Relaxed structures from a DFT study of an adatom of Cl on free-standing monolayer GaTe

They can include metastable forms and reference structures, such as a clean host or a free molecule. Learned potentials proposed many of the starting structures, and made any amorphous part.

A slab (ClGa72Te72, charge -1), relaxed in r2SCAN+rVV10:
145
Lattice="24.3866 0 0 -12.1933 21.1194 0 0 0 21" pbc="T T F"
Te -4.063 9.387 6.646
Te 4.065 9.387 6.646
Te -6.096 12.907 6.646
Te 6.097 12.908 6.645
Te -4.066 16.428 6.649
Te 4.067 16.428 6.648
Te -2.031 19.947 6.645
Te 2.033 19.947 6.645
Te 0.001 2.265 6.698
Te 4.048 2.338 6.682
Te 8.122 2.35 6.657
Te 12.194 2.348 6.655
Te 16.266 2.35 6.657
Te 20.34 2.338 6.682
Te -2.032 5.853 6.672
Te 2.034 5.853 6.672
Te 6.095 5.859 6.657
Te 10.161 5.867 6.654
Te 14.227 5.867 6.654
Te 18.293 5.859 6.657
Te 0.001 9.385 6.65
Te 8.13 9.387 6.655
Te 12.194 9.388 6.654
Te 16.258 9.387 6.655
Te -2.032 12.907 6.652
Te 2.034 12.907 6.651
Te 10.168 12.913 6.656
Te 14.221 12.913 6.657
Te -8.141 16.433 6.672
Te 0.001 16.428 6.651
Te 8.143 16.433 6.672
Te 12.194 16.447 6.682
Te -10.231 19.989 6.694
Te -6.108 19.955 6.672
Te 6.11 19.956 6.672
Te 10.233 19.988 6.691
Ga -1.967 3.48 7.908
Ga 1.969 3.48 7.908
Ga 6.076 3.508 7.919
Ga 10.156 3.518 7.91
Ga 14.233 3.518 7.91
Ga 18.312 3.508 7.919
Ga -4.058 7.038 7.907
Ga 0.001 7.033 7.91
Ga 4.06 7.038 7.907
Ga 8.124 7.037 7.91
Ga 12.194 7.041 7.91
Ga 16.264 7.037 7.91
Ga -6.092 10.563 7.905
Ga -2.031 10.557 7.907
Ga 2.032 10.557 7.906
Ga 6.093 10.563 7.905
Ga 10.162 10.568 7.91
Ga 14.226 10.568 7.91
Ga -8.127 14.086 7.907
Ga -4.067 14.083 7.906
Ga 0.001 14.081 7.906
Ga 4.068 14.083 7.906
Ga 8.129 14.086 7.906
Ga 12.194 14.105 7.919
Ga -6.102 17.604 7.909
Ga -2.035 17.602 7.906
Ga 2.037 17.602 7.906
Ga 6.104 17.604 7.908
Ga -10.164 17.678 7.907
Ga 10.166 17.679 7.906
Ga -8.197 21.085 7.908
Ga -4.068 21.117 7.906
Ga 0.001 21.115 7.905
Ga 4.069 21.117 7.906
Ga 8.199 21.085 7.907
Ga 12.192 21.114 8.564
Ga 4.049 0.014 10.338
Ga 8.139 0.001 10.329
Ga 16.249 0.001 10.329
Ga 20.341 0.014 10.337
Ga 2.038 3.501 10.338
Ga 6.089 3.516 10.345
Ga 10.158 3.519 10.336
Ga 14.23 3.519 10.336
Ga 18.299 3.516 10.345
Ga 22.351 3.501 10.338
Ga -4.068 7.049 10.33
Ga 0.001 7.037 10.335
Ga 4.07 7.049 10.33
Ga 8.126 7.038 10.336
Ga 12.194 7.041 10.336
Ga 16.262 7.038 10.336
Ga -6.092 10.564 10.332
Ga -2.031 10.558 10.334
Ga 2.032 10.558 10.333
Ga 6.093 10.564 10.331
Ga 10.162 10.565 10.336
Ga 14.226 10.565 10.336
Ga -8.124 14.073 10.33
Ga -4.066 14.083 10.333
Ga 0.001 14.081 10.332
Ga 4.067 14.083 10.333
Ga 8.126 14.073 10.329
Ga 12.194 14.091 10.345
Ga -6.098 17.602 10.334
Ga -2.034 17.601 10.333
Ga 2.036 17.601 10.333
Ga 6.099 17.602 10.333
Ga 10.182 17.61 10.336
Ga 14.207 17.609 10.337
Ga 0.001 21.115 10.331
Te 4.067 2.348 11.623
Te 8.132 2.346 11.597
Te 12.194 2.345 11.588
Te 16.256 2.346 11.597
Te 20.321 2.348 11.623
Te -2.045 5.879 11.584
Te 2.047 5.879 11.584
Te 6.098 5.87 11.597
Te 10.163 5.868 11.593
Te 14.226 5.868 11.593
Te 18.291 5.87 11.597
Te -4.065 9.393 11.594
Te 0.001 9.389 11.594
Te 4.067 9.393 11.594
Te 8.128 9.389 11.588
Te 12.194 9.387 11.593
Te 16.26 9.389 11.589
Te -6.093 12.904 11.594
Te -2.031 12.908 11.588
Te 2.033 12.908 11.587
Te 6.094 12.904 11.594
Te 10.16 12.906 11.597
Te 14.229 12.906 11.597
Te -8.126 16.41 11.582
Te -4.062 16.426 11.594
Te 0.001 16.427 11.587
Te 4.064 16.426 11.593
Te 8.128 16.411 11.581
Te 12.194 16.426 11.621
Te -2.026 19.946 11.594
Te 2.028 19.946 11.594
Te -6.079 19.954 11.582
Te 6.081 19.954 11.581
Te 0.001 2.609 11.82
Te -9.934 19.817 11.822
Te 9.936 19.817 11.822
Ga 0.001 0.002 12.123
Cl 0 0 14.355

A slab (ClGa72Te72, charge -1), relaxed in r2SCAN+rVV10:
145
Lattice="24.3866 0 0 -12.1933 21.1194 0 0 0 21" pbc="T T F"
Te 4.055 2.342 6.822
Te 8.124 2.344 6.806
Te 12.194 2.346 6.805
Te 16.264 2.344 6.807
Te 20.333 2.341 6.822
Te -2.026 5.854 6.814
Te 2.027 5.854 6.815
Te 6.094 5.863 6.806
Te 10.16 5.866 6.805
Te 14.228 5.866 6.805
Te 18.294 5.863 6.806
Te -4.062 9.383 6.806
Te 0.001 9.381 6.809
Te 4.064 9.383 6.806
Te 8.13 9.387 6.806
Te 12.194 9.388 6.806
Te 16.258 9.387 6.805
Te -6.098 12.909 6.807
Te -2.032 12.906 6.806
Te 2.034 12.906 6.806
Te 6.1 12.909 6.807
Te 10.163 12.912 6.809
Te 14.225 12.912 6.808
Te -8.135 16.436 6.815
Te -4.068 16.428 6.81
Te 0.001 16.426 6.806
Te 4.07 16.428 6.81
Te 8.137 16.436 6.817
Te 12.193 16.437 6.824
Te -6.108 19.946 6.813
Te -2.035 19.946 6.806
Te 2.037 19.946 6.806
Te 6.11 19.946 6.814
Te 0.001 2.312 6.859
Te -10.187 19.96 6.856
Te 10.19 19.961 6.857
Ga -2.023 3.511 8.103
Ga 2.025 3.511 8.104
Ga 6.086 3.514 8.07
Ga 10.157 3.516 8.062
Ga 14.231 3.516 8.062
Ga 18.302 3.514 8.07
Ga -4.056 7.032 8.065
Ga 0.001 7.032 8.075
Ga 4.058 7.032 8.066
Ga 8.124 7.037 8.063
Ga 12.194 7.04 8.061
Ga 16.264 7.038 8.062
Ga -6.094 10.56 8.062
Ga -2.03 10.557 8.064
Ga 2.032 10.557 8.064
Ga 6.096 10.56 8.063
Ga 10.161 10.566 8.064
Ga 14.227 10.566 8.064
Ga -8.13 14.09 8.067
Ga -4.065 14.081 8.064
Ga 0.001 14.079 8.063
Ga 4.067 14.081 8.065
Ga 8.132 14.09 8.068
Ga 12.194 14.093 8.073
Ga -10.163 17.609 8.104
Ga -6.103 17.603 8.076
Ga -2.034 17.599 8.064
Ga 2.035 17.599 8.064
Ga 6.104 17.603 8.077
Ga 10.165 17.611 8.105
Ga -8.137 21.117 8.101
Ga -4.074 21.116 8.066
Ga 0.001 21.117 8.062
Ga 4.076 21.116 8.066
Ga 8.14 21.117 8.101
Ga -12.191 21.115 8.215
Ga -1.973 3.493 10.53
Ga 1.976 3.494 10.531
Ga 6.068 3.502 10.495
Ga 10.154 3.514 10.488
Ga 14.233 3.514 10.488
Ga 18.319 3.503 10.495
Ga -4.053 7.031 10.492
Ga 0.001 7.032 10.502
Ga 4.055 7.031 10.492
Ga 8.121 7.035 10.489
Ga 12.194 7.04 10.487
Ga 16.267 7.036 10.488
Ga -6.093 10.561 10.488
Ga -2.03 10.557 10.49
Ga 2.032 10.557 10.49
Ga 6.095 10.561 10.489
Ga 10.161 10.569 10.49
Ga 14.227 10.569 10.49
Ga -8.13 14.094 10.494
Ga -4.065 14.081 10.491
Ga 0.001 14.079 10.49
Ga 4.067 14.081 10.491
Ga 8.132 14.093 10.494
Ga 12.194 14.115 10.498
Ga -6.103 17.604 10.504
Ga -2.033 17.599 10.49
Ga 2.035 17.599 10.491
Ga 6.104 17.604 10.504
Ga -10.151 17.668 10.531
Ga 10.154 17.664 10.532
Ga -8.183 21.075 10.528
Ga -4.077 21.114 10.492
Ga 0.001 21.116 10.488
Ga 4.079 21.114 10.492
Ga 8.183 21.078 10.527
Ga -12.19 21.115 10.671
Te 8.123 2.345 11.744
Te 12.194 2.346 11.742
Te 16.264 2.345 11.745
Te 6.093 5.861 11.745
Te 10.16 5.865 11.742
Te 14.228 5.865 11.742
Te 18.295 5.861 11.745
Te -4.064 9.384 11.744
Te 0.001 9.389 11.749
Te 4.065 9.384 11.744
Te 8.129 9.386 11.743
Te 12.194 9.388 11.743
Te 16.259 9.386 11.743
Te -6.097 12.906 11.745
Te -2.031 12.906 11.746
Te 2.033 12.905 11.746
Te 6.098 12.906 11.745
Te 10.164 12.912 11.747
Te 14.224 12.913 11.746
Te -4.061 16.424 11.749
Te 0.001 16.426 11.746
Te 4.062 16.424 11.749
Te -2.032 19.947 11.744
Te 2.034 19.947 11.744
Te 4.052 2.336 11.755
Te 20.336 2.337 11.754
Te -2.032 5.868 11.758
Te 2.034 5.869 11.759
Te -8.126 16.425 11.76
Te 8.127 16.424 11.761
Te 12.195 16.445 11.758
Te -6.094 19.946 11.759
Te 6.096 19.946 11.759
Te 0.001 2.357 11.89
Te -10.15 19.941 11.902
Te 10.152 19.941 11.897
Cl 12.196 21.086 14.195

A slab (ClGa72Te72, charge -1), relaxed in HSE06:
145
Lattice="24.5458 0 0 -12.2729 21.2573 0 0 0 21" pbc="T T F"
Te 4.079 2.356 6.831
Te 8.176 2.36 6.81
Te 12.273 2.362 6.807
Te 16.37 2.36 6.811
Te 20.466 2.356 6.832
Te -2.039 5.892 6.821
Te 2.039 5.892 6.821
Te 6.132 5.901 6.81
Te 10.225 5.904 6.807
Te 14.32 5.904 6.808
Te 18.414 5.901 6.81
Te -4.089 9.444 6.809
Te 0 9.442 6.813
Te 4.089 9.444 6.809
Te 8.182 9.448 6.808
Te 16.364 9.448 6.807
Te 12.273 9.45 6.807
Te -6.138 12.994 6.808
Te -2.046 12.99 6.808
Te 2.046 12.99 6.808
Te 6.139 12.994 6.809
Te 10.229 12.997 6.809
Te 14.317 12.997 6.809
Te -8.19 16.545 6.819
Te -4.096 16.536 6.812
Te 0 16.534 6.808
Te 4.096 16.536 6.812
Te 8.19 16.545 6.82
Te 12.273 16.547 6.832
Te -6.15 20.077 6.819
Te -2.049 20.077 6.808
Te 2.05 20.077 6.809
Te 6.15 20.077 6.82
Te 0 2.326 6.869
Te -10.258 20.094 6.868
Te 10.259 20.094 6.868
Ga -2.036 3.534 8.105
Ga 2.036 3.534 8.105
Ga 6.125 3.536 8.068
Ga 10.222 3.539 8.058
Ga 14.323 3.539 8.058
Ga 18.42 3.537 8.069
Ga -4.083 7.078 8.063
Ga 0 7.078 8.074
Ga 4.083 7.078 8.063
Ga 8.176 7.084 8.058
Ga 12.273 7.086 8.056
Ga 16.37 7.084 8.058
Ga -6.134 10.63 8.057
Ga -2.044 10.627 8.06
Ga 2.044 10.627 8.06
Ga 6.134 10.63 8.057
Ga 10.226 10.635 8.057
Ga 14.319 10.636 8.057
Ga -8.184 14.182 8.062
Ga -4.092 14.174 8.059
Ga 0 14.172 8.058
Ga 4.092 14.174 8.059
Ga 8.185 14.182 8.063
Ga 12.273 14.184 8.068
Ga -10.229 17.726 8.103
Ga -6.143 17.718 8.072
Ga -2.048 17.715 8.059
Ga 2.048 17.715 8.059
Ga 6.143 17.718 8.073
Ga 10.23 17.727 8.104
Ga -8.193 21.254 8.103
Ga -4.101 21.254 8.062
Ga 0 21.255 8.057
Ga 4.102 21.254 8.063
Ga 8.194 21.253 8.104
Ga 0.001 -0.001 8.229
Ga 6.107 3.526 10.519
Ga 10.22 3.537 10.51
Ga 14.326 3.537 10.51
Ga 18.438 3.526 10.52
Ga -4.081 7.077 10.516
Ga 0 7.078 10.527
Ga 4.081 7.078 10.515
Ga 8.173 7.082 10.51
Ga 12.273 7.086 10.508
Ga 16.372 7.082 10.51
Ga -6.134 10.63 10.509
Ga -2.044 10.627 10.512
Ga 2.044 10.627 10.512
Ga 6.134 10.63 10.509
Ga 10.227 10.638 10.51
Ga 14.319 10.638 10.509
Ga -8.184 14.185 10.514
Ga -4.092 14.173 10.511
Ga 0 14.172 10.51
Ga 4.092 14.173 10.512
Ga 8.184 14.184 10.515
Ga 12.273 14.205 10.518
Ga -6.143 17.718 10.526
Ga -2.047 17.714 10.511
Ga 2.047 17.715 10.511
Ga 6.143 17.718 10.526
Ga -4.103 21.252 10.514
Ga 0 21.254 10.509
Ga 4.104 21.253 10.515
Ga -1.986 3.518 10.557
Ga 1.987 3.518 10.557
Ga -10.217 17.782 10.556
Ga 10.219 17.78 10.557
Ga -8.236 21.213 10.555
Ga 8.236 21.215 10.556
Ga -12.27 21.254 10.714
Te 4.079 2.352 11.772
Te 8.177 2.36 11.76
Te 12.273 2.362 11.756
Te 16.369 2.361 11.761
Te 20.467 2.354 11.773
Te -2.047 5.91 11.777
Te 2.047 5.91 11.776
Te 6.133 5.9 11.76
Te 10.226 5.904 11.755
Te 14.32 5.904 11.755
Te 18.413 5.901 11.76
Te -4.092 9.448 11.759
Te 4.092 9.448 11.759
Te 8.182 9.448 11.756
Te 12.273 9.449 11.755
Te 16.364 9.448 11.756
Te 0 9.452 11.764
Te -6.137 12.99 11.758
Te -2.045 12.991 11.759
Te 2.045 12.991 11.759
Te 6.137 12.99 11.758
Te 10.23 12.996 11.76
Te 14.317 12.996 11.759
Te -8.178 16.53 11.775
Te -4.087 16.531 11.763
Te 0 16.533 11.759
Te 4.087 16.531 11.763
Te 8.178 16.53 11.776
Te 12.274 16.548 11.771
Te -6.131 20.075 11.775
Te -2.045 20.077 11.758
Te 2.045 20.077 11.758
Te 6.132 20.075 11.776
Te 0.001 2.378 11.913
Te -10.212 20.067 11.92
Te 10.214 20.068 11.917
Cl -12.259 21.234 14.193

A slab (ClGa72Te72, charge -2, net moment 1 μB), relaxed in r2SCAN+rVV10:
145
Lattice="24.3866 0 0 -12.1933 21.1194 0 0 0 21" pbc="T T F"
Te 8.114 2.352 6.648
Te 16.261 2.35 6.647
Te 10.157 5.876 6.643
Te 18.291 5.865 6.647
Te -4.07 9.388 6.637
Te 4.056 9.388 6.638
Te 12.185 9.389 6.643
Te -2.036 12.914 6.642
Te 6.093 12.916 6.637
Te 14.216 12.92 6.648
Te -0.007 16.429 6.642
Te 2.03 19.953 6.636
Te -0.002 2.264 6.698
Te 4.048 2.339 6.691
Te 12.198 2.346 6.654
Te 20.344 2.337 6.685
Te -2.03 5.853 6.684
Te 2.033 5.859 6.672
Te 6.097 5.859 6.667
Te 14.229 5.867 6.662
Te 0.006 9.384 6.651
Te 8.134 9.386 6.658
Te 16.263 9.386 6.654
Te -6.094 12.908 6.655
Te 2.037 12.906 6.662
Te 10.17 12.913 6.667
Te -8.147 16.434 6.667
Te -4.062 16.427 6.652
Te 4.072 16.425 6.65
Te 8.137 16.433 6.671
Te 12.194 16.447 6.69
Te -2.03 19.946 6.655
Te -10.234 19.991 6.713
Te -6.11 19.962 6.667
Te 6.111 19.955 6.682
Te 10.234 19.992 6.696
Ga 8.122 0.004 7.909
Ga 16.256 0.001 7.908
Ga -1.966 3.477 7.913
Ga 1.964 3.485 7.916
Ga 6.079 3.507 7.923
Ga 10.152 3.523 7.908
Ga 14.234 3.514 7.91
Ga 18.307 3.512 7.919
Ga -4.064 7.044 7.909
Ga 0.005 7.037 7.914
Ga 4.058 7.046 7.912
Ga 8.128 7.038 7.913
Ga 12.188 7.046 7.91
Ga 16.269 7.039 7.91
Ga -6.09 10.56 7.906
Ga -2.034 10.56 7.905
Ga 2.034 10.554 7.91
Ga 6.088 10.567 7.903
Ga 10.164 10.565 7.912
Ga 14.22 10.569 7.908
Ga -8.134 14.087 7.909
Ga -4.062 14.084 7.908
Ga -0.005 14.085 7.907
Ga 4.073 14.084 7.909
Ga 8.122 14.086 7.911
Ga 12.198 14.105 7.923
Ga -6.106 17.607 7.911
Ga -2.033 17.598 7.908
Ga 2.033 17.604 7.905
Ga 6.104 17.601 7.912
Ga -10.161 17.673 7.914
Ga 10.159 17.679 7.915
Ga -8.19 21.086 7.914
Ga 0.006 21.117 7.906
Ga 8.201 21.086 7.912
Ga 24.378 0.004 8.577
Ga 4.058 0.01 10.344
Ga 8.135 0.004 10.337
Ga 16.243 0.003 10.335
Ga 20.344 0.011 10.343
Ga 6.092 3.513 10.35
Ga 10.156 3.52 10.343
Ga 14.233 3.516 10.337
Ga 22.358 3.499 10.344
Ga 0.005 7.04 10.339
Ga 8.131 7.038 10.34
Ga 12.188 7.045 10.341
Ga 16.267 7.039 10.337
Ga -4.072 7.055 10.336
Ga 4.065 7.055 10.34
Ga -6.088 10.56 10.333
Ga -2.034 10.562 10.341
Ga 2.035 10.556 10.337
Ga 6.091 10.565 10.339
Ga 10.166 10.562 10.339
Ga 14.225 10.568 10.343
Ga -8.127 14.077 10.337
Ga -4.06 14.083 10.336
Ga -0.005 14.085 10.338
Ga 4.072 14.083 10.337
Ga 8.118 14.076 10.339
Ga 12.199 14.091 10.349
Ga -6.101 17.604 10.344
Ga -2.031 17.598 10.336
Ga 2.031 17.603 10.341
Ga 6.101 17.599 10.337
Ga 14.215 17.604 10.344
Ga 0.007 21.116 10.333
Ga 2.03 3.501 10.353
Ga 18.298 3.517 10.353
Ga 10.179 17.615 10.352
Te 4.072 2.344 11.626
Te 8.125 2.347 11.612
Te 12.202 2.342 11.592
Te 16.249 2.347 11.608
Te 20.329 2.345 11.626
Te -2.043 5.879 11.579
Te 2.041 5.882 11.596
Te 6.101 5.87 11.595
Te 10.158 5.873 11.607
Te 14.229 5.867 11.586
Te 18.287 5.877 11.609
Te -4.073 9.395 11.609
Te 0.007 9.388 11.599
Te 4.061 9.398 11.611
Te 8.135 9.385 11.592
Te 12.188 9.39 11.607
Te 16.268 9.385 11.592
Te -6.088 12.901 11.589
Te -2.036 12.915 11.603
Te 2.036 12.907 11.584
Te 6.087 12.907 11.611
Te 10.162 12.905 11.594
Te 14.225 12.913 11.612
Te -8.131 16.41 11.599
Te -4.056 16.424 11.598
Te -0.007 16.429 11.603
Te 4.069 16.424 11.598
Te 8.122 16.414 11.595
Te 12.201 16.425 11.625
Te -2.021 19.945 11.589
Te -6.081 19.96 11.599
Te 2.023 19.953 11.608
Te 6.082 19.953 11.578
Te -0.009 2.618 11.846
Te -9.924 19.812 11.822
Te 9.923 19.822 11.846
Ga 0.002 0.002 12.109
Cl -12.178 21.111 14.364

A slab (ClGa72Te72, charge +1), relaxed in HSE06:
145
Lattice="24.5458 0 0 -12.2729 21.2573 0 0 0 21" pbc="T T F"
Te 4.113 2.375 6.633
Te 8.191 2.367 6.628
Te 12.274 2.363 6.626
Te 16.356 2.367 6.63
Te 20.434 2.375 6.635
Te 0 2.514 6.631
Te 6.145 5.91 6.628
Te 10.231 5.907 6.623
Te 14.316 5.907 6.624
Te 18.402 5.909 6.63
Te 0 9.444 6.631
Te 8.183 9.447 6.625
Te 12.273 9.444 6.623
Te 16.364 9.447 6.626
Te -4.091 9.452 6.624
Te 4.092 9.452 6.623
Te -6.132 12.988 6.623
Te -2.045 12.99 6.63
Te 2.046 12.991 6.63
Te 6.133 12.988 6.623
Te 10.228 12.981 6.628
Te 14.319 12.981 6.628
Te -4.093 16.535 6.63
Te 0.001 16.533 6.63
Te 4.094 16.535 6.631
Te 12.273 16.508 6.633
Te -10.095 20 6.63
Te 10.096 20 6.631
Te -2.041 20.074 6.623
Te 2.042 20.074 6.623
Te -2.052 5.907 6.659
Te 2.052 5.907 6.658
Te -8.183 16.526 6.657
Te 8.183 16.526 6.658
Te -6.131 20.081 6.657
Te 6.131 20.081 6.659
Ga 0 0 7.056
Ga 8.212 0.011 7.889
Ga 12.273 0.003 7.882
Ga 16.334 0.012 7.891
Ga 4.166 0.062 7.94
Ga 20.381 0.062 7.942
Ga 2.137 3.577 7.941
Ga 6.173 3.564 7.896
Ga 10.238 3.551 7.884
Ga 14.308 3.551 7.884
Ga 18.374 3.564 7.898
Ga 22.41 3.577 7.942
Ga 0 7.101 7.906
Ga 4.116 7.106 7.89
Ga 8.195 7.091 7.883
Ga 12.273 7.086 7.882
Ga 16.352 7.091 7.884
Ga 20.43 7.106 7.891
Ga -2.047 10.63 7.886
Ga 2.047 10.63 7.886
Ga 6.139 10.627 7.882
Ga 10.23 10.616 7.883
Ga 14.317 10.615 7.883
Ga 18.407 10.627 7.882
Ga 8.177 14.14 7.89
Ga 12.273 14.13 7.896
Ga 16.369 14.14 7.889
Ga -4.09 14.169 7.885
Ga 0 14.172 7.885
Ga 4.091 14.169 7.886
Ga 10.244 17.619 7.941
Ga 14.303 17.619 7.94
Ga -6.124 17.707 7.904
Ga -2.043 17.715 7.885
Ga 2.044 17.715 7.886
Ga 6.124 17.707 7.906
Ga 8.208 0.006 10.34
Ga 12.273 0.001 10.335
Ga 16.339 0.006 10.342
Ga 10.237 3.55 10.337
Ga 14.31 3.55 10.338
Ga 4.109 7.105 10.341
Ga 8.193 7.089 10.337
Ga 12.273 7.086 10.335
Ga 16.354 7.089 10.338
Ga 20.437 7.105 10.342
Ga -6.137 10.628 10.335
Ga -2.046 10.631 10.34
Ga 2.047 10.631 10.339
Ga 6.138 10.628 10.335
Ga 10.23 10.617 10.336
Ga 14.317 10.617 10.337
Ga 8.175 14.146 10.341
Ga 16.372 14.146 10.34
Ga -4.09 14.169 10.339
Ga 0 14.172 10.337
Ga 4.09 14.169 10.339
Ga -2.043 17.714 10.339
Ga 2.043 17.714 10.34
Ga 4.112 0.033 10.392
Ga 20.434 0.032 10.394
Ga 2.084 3.545 10.393
Ga 22.463 3.545 10.394
Ga 6.16 3.557 10.351
Ga 18.386 3.556 10.353
Ga 0 7.098 10.355
Ga 12.273 14.144 10.351
Ga -6.126 17.708 10.353
Ga 6.126 17.708 10.355
Ga 10.245 17.68 10.392
Ga 14.301 17.68 10.392
Te 4.12 2.379 11.64
Te 8.196 2.365 11.596
Te 12.273 2.361 11.591
Te 16.351 2.365 11.598
Te 20.427 2.378 11.642
Te -2.063 5.928 11.594
Te 2.064 5.928 11.593
Te 6.147 5.915 11.597
Te 10.232 5.907 11.593
Te 14.315 5.907 11.594
Te 18.4 5.915 11.598
Te 8.182 9.448 11.59
Te 12.273 9.443 11.593
Te 16.364 9.448 11.591
Te -4.094 9.457 11.597
Te 0 9.456 11.601
Te 4.095 9.457 11.596
Te -6.13 12.983 11.596
Te -2.044 12.991 11.591
Te 2.045 12.991 11.591
Te 6.131 12.983 11.596
Te 10.224 12.977 11.597
Te 14.323 12.977 11.596
Te -8.171 16.506 11.592
Te -4.084 16.53 11.599
Te 0 16.532 11.591
Te 4.084 16.529 11.6
Te 8.172 16.506 11.593
Te 12.273 16.5 11.64
Te -6.107 20.081 11.592
Te -2.036 20.075 11.596
Te 2.036 20.075 11.597
Te 6.108 20.08 11.594
Te 0.001 2.605 11.768
Te -10.017 19.955 11.766
Te 10.018 19.954 11.768
Ga 0.001 0 12.196
Cl -0.002 0.001 14.377

A slab (ClGa72Te72, net moment 1 μB), relaxed in HSE06:
145
Lattice="24.5458 0 0 -12.2729 21.2573 0 0 0 21" pbc="T T F"
Te -0.009 2.357 6.893
Te 4.083 2.369 6.886
Te 8.176 2.358 6.885
Te 12.268 2.358 6.882
Te 16.358 2.358 6.882
Te 20.45 2.358 6.887
Te -2.052 5.9 6.889
Te 2.037 5.9 6.89
Te 6.13 5.903 6.884
Te 10.222 5.902 6.882
Te 14.313 5.901 6.882
Te 18.404 5.901 6.884
Te -4.097 9.444 6.886
Te -0.007 9.443 6.887
Te 4.084 9.443 6.886
Te 8.175 9.445 6.883
Te 12.267 9.445 6.882
Te 16.358 9.444 6.884
Te -6.144 12.987 6.889
Te -2.053 12.986 6.887
Te 2.038 12.986 6.886
Te 6.13 12.988 6.886
Te 10.219 12.986 6.883
Te 14.313 12.988 6.887
Te -8.19 16.528 6.893
Te -4.099 16.528 6.89
Te -0.007 16.529 6.886
Te 4.085 16.529 6.886
Te 8.18 16.532 6.896
Te 12.261 16.528 6.891
Te -10.244 20.067 6.916
Te -6.134 20.065 6.886
Te -2.05 20.072 6.884
Te 2.039 20.071 6.883
Te 6.129 20.071 6.883
Te 10.217 20.068 6.89
Ga 4.089 -0.001 8.113
Ga 8.182 -0.002 8.139
Ga 24.522 0 8.148
Ga 2.034 3.541 8.145
Ga 6.135 3.544 8.139
Ga 10.224 3.541 8.135
Ga 14.314 3.54 8.134
Ga 18.402 3.54 8.136
Ga 22.49 3.54 8.145
Ga -0.009 7.083 8.142
Ga 4.085 7.083 8.139
Ga 8.177 7.084 8.135
Ga 12.268 7.083 8.134
Ga 16.358 7.082 8.136
Ga 20.447 7.082 8.139
Ga -2.053 10.624 8.14
Ga 2.038 10.625 8.139
Ga 6.13 10.625 8.137
Ga 10.221 10.625 8.135
Ga 14.312 10.624 8.137
Ga 18.402 10.623 8.139
Ga -4.098 14.165 8.142
Ga -0.007 14.167 8.139
Ga 4.084 14.167 8.139
Ga 8.176 14.166 8.141
Ga 12.264 14.162 8.141
Ga 16.357 14.163 8.145
Ga -6.144 17.705 8.145
Ga -2.051 17.71 8.139
Ga 2.04 17.71 8.137
Ga 6.129 17.711 8.141
Ga 14.306 17.694 8.148
Ga -0.004 21.254 8.135
Ga 4.085 21.254 8.135
Ga 8.169 21.254 8.141
Ga 10.223 17.711 8.157
Ga 4.158 0.039 10.576
Ga 8.19 0 10.591
Ga 24.466 0.021 10.605
Ga 2.035 3.538 10.597
Ga 6.14 3.549 10.591
Ga 10.226 3.542 10.588
Ga 14.315 3.54 10.587
Ga 18.404 3.538 10.589
Ga 22.491 3.542 10.598
Ga -0.008 7.082 10.594
Ga 4.085 7.083 10.592
Ga 8.179 7.086 10.588
Ga 12.269 7.084 10.587
Ga 16.358 7.082 10.588
Ga 20.447 7.082 10.591
Ga -2.053 10.624 10.593
Ga 2.039 10.625 10.591
Ga 6.13 10.625 10.59
Ga 10.222 10.626 10.587
Ga 14.312 10.626 10.589
Ga 18.403 10.623 10.591
Ga -4.098 14.166 10.594
Ga -0.006 14.167 10.591
Ga 4.084 14.167 10.591
Ga 8.176 14.167 10.593
Ga 12.261 14.176 10.592
Ga 16.358 14.163 10.599
Ga 14.297 17.634 10.605
Ga -6.146 17.707 10.597
Ga -2.051 17.711 10.592
Ga 2.04 17.71 10.59
Ga 6.129 17.711 10.593
Ga 10.227 17.714 10.613
Ga 8.18 21.244 10.592
Ga -0.001 21.254 10.588
Ga 4.086 21.253 10.587
Te 8.181 2.361 11.842
Te 12.269 2.359 11.839
Te 16.358 2.358 11.839
Te 20.446 2.355 11.842
Te -2.055 5.904 11.846
Te 2.04 5.901 11.845
Te 6.135 5.907 11.843
Te 10.223 5.903 11.839
Te 14.312 5.901 11.839
Te 18.402 5.9 11.841
Te -4.098 9.443 11.844
Te -0.006 9.444 11.845
Te 4.085 9.444 11.842
Te 8.177 9.445 11.841
Te 12.267 9.444 11.84
Te 16.356 9.443 11.841
Te -6.141 12.983 11.846
Te -2.051 12.986 11.845
Te 2.039 12.987 11.843
Te 6.129 12.986 11.843
Te 10.22 12.983 11.842
Te 14.308 12.986 11.842
Te -4.097 16.53 11.845
Te -0.006 16.53 11.842
Te 4.083 16.529 11.843
Te 8.172 16.528 11.846
Te -10.247 20.065 11.75
Te -2.044 20.073 11.843
Te 2.041 20.073 11.84
Te 6.127 20.074 11.842
Te -0.01 2.367 11.864
Te 4.094 2.373 11.85
Te -8.182 16.522 11.864
Te 12.255 16.512 11.88
Te -6.125 20.074 11.85
Te 10.2 20.071 11.88
Cl 13.258 19.466 14.118
